First-principles data

HSE06 gives AlAsF8 (space group P-1) a computed smallest valence-to-conduction band separation at the same k-point of 7.91 eV and a computed band gap including spin-orbit coupling of 7.86 eV.
r2SCAN gives CuLaN2Sr (space group Pnma) a heat of formation of -0.96 eV per atom.